Calculated properties

At the HSE06-D3(BJ)//r²SCAN+rVV10 level, the etch step (*O)SiF(CH3)2 + H2O(g) → *OH + SiF(CH3)2(OH)(g) (H2O breaking the last Si-O back bond) on α-cristobalite SiO₂(101) slab terminated by 4.9 single Si–OH groups per nm² of surface (simulation box with 1.63 nm² in-plane area) shows a calculated HOMO–LUMO gap of the thin slab before the step, including surface states of 7.30 eV, a slab HOMO energy vs. vacuum before the reaction step of -8.40 eV, a lowest unoccupied level of the slab relative to the vacuum level before reaction of -1.10 eV, a calculated thin-slab energy gap at the reaction saddle point, taking surface states into account of 6.66 eV, a calculated electronic gap of the thin product slab (surface states included, no gas-phase products present) of 7.76 eV and an E_HOMO of the reacted slab (E_vac = 0, any gas product removed) of -9.22 eV.
At the HSE06-D3(BJ)//r²SCAN+rVV10 level, the etch step (*N)SiF3 + CH3F(g) → *N(CH3) + SiF4(g) (CH3F breaking the last Si-N back bond; once the site has reacted with 2 HF) on β-Si3N4(0001) with 6.0 F and 6.0 NH per nm² (1.50 nm² cell) (remark: one edge is a state of the slab's back) shows a calculated HOMO–LUMO gap of the thin slab before the step, including surface states of 4.98 eV, a slab HOMO energy vs. vacuum before the reaction step of -7.05 eV, a lowest unoccupied level of the slab relative to the vacuum level before reaction of -2.06 eV, a calculated thin-slab energy gap at the reaction saddle point, taking surface states into account of 1.91 eV, a calculated electronic gap of the thin product slab (surface states included, no gas-phase products present) of 4.99 eV and an E_HOMO of the reacted slab (E_vac = 0, any gas product removed) of -6.63 eV.
According to HSE06-D3(BJ)//r²SCAN+rVV10, the reaction GeH3SiH3(g) → GeH2SiH3* + H* (dissociative adsorption) at facing atoms of two dimer rows (bare Si and bare Si) on bare (001) face of silicon in its (2×1) phase (simulation box cross-sectional area: 2.36 nm2) (remark: a state with two lone dangling bonds may have a lower, spin-polarized form; its k-points omit Γ, so the gap may be too wide) has a calculated thin-slab band gap including surface states with the products adsorbed of 0.94 eV.
At the HSE06-D3(BJ)//r²SCAN+rVV10 level, the etch step (*Ge)GeH3 + *Ge-H → *Ge + *Ge + GeH4(g) (GeH4 leaving, with a neighbour's H; once the site has reacted with 2 H2) on H/Ge(100)-(2×1) with H-Ge-Ge-H dimers (simulation box with 1.28 nm² in-plane area) (remark: its k-points omit Γ, so the gap may be too wide; may include the relief of strain in an etched pit) shows a calculated electronic gap of the thin product slab (surface states included, no gas-phase products present) of 0.73 eV, an E_HOMO of the reacted slab (E_vac = 0, any gas product removed) of -5.23 eV and an E_LUMO − E_vac of the slab (after the step, any gaseous product desorbed) of -4.50 eV.
At the HSE06-D3(BJ)//r²SCAN+rVV10 level, the reaction O-H* + SiI4 → O-SiI3* + HI (first ligand exchange) on hydroxylated α-Al2O3(0001), with 15.3 bridging OH per nm² (1.37 nm² cell) shows a calculated HOMO–LUMO gap of the thin slab before reaction (including surface states) of 5.65 eV, a slab HOMO energy vs. vacuum before reaction of -6.32 eV, a slab LUMO energy relative to vacuum before the reaction step of -0.67 eV, a calculated final-state band gap E_g of the thin slab (with surface states, without any gas-phase product) of 4.41 eV, a post-reaction HOMO level of the slab relative to E_vac (any gaseous by-product removed) of -6.94 eV and an E_LUMO of the reacted slab vs. vacuum (any gas-phase product removed) of -2.53 eV.